Computed values

r²SCAN ΔSCF run on h-boron nitride (P63/mmc, no. 194), substitutional aluminum impurity at the boron site, at the measured lattice, charge 0, atom: B with 3 N at 1.43 to 1.50 Å, 2.7 Å from the defect (remark: such values missed their lab check, which had only other elements) finished: core-level B 1s binding-energy shift (relative to the perfect crystal) = 0.74 eV, initial-state part of the B 1s shift (relative to the perfect crystal) = 0.81 eV, final-state (screening) part of the B 1s shift (relative to the perfect crystal) = -0.07 eV
r²SCAN ΔSCF run on alpha-quartz silicon dioxide, boron at an interstitial site, charge +3, atom: B with 4 O at 1.50 to 1.51 Å, part of the defect (remark: such values missed their lab check, which had only other elements) finished: core-level B 1s binding-energy shift (relative to B on Si's site at charge -1) = 7.10 eV, initial-state part of the B 1s shift (relative to B on Si's site at charge -1) = 7.48 eV, final-state (screening) part of the B 1s shift (relative to B on Si's site at charge -1) = -0.38 eV